compound & symmetry & method & frequency of the lowest Γ-point optical mode (negative values denote imaginary frequencies) [1/cm] & average high-frequency dielectric constant & directionally averaged long-wavelength refractive index \\
\hline
W2S3Te & Pmc21 & PBE+D3(BJ) & 27.09 & 12.99 & 3.604 \\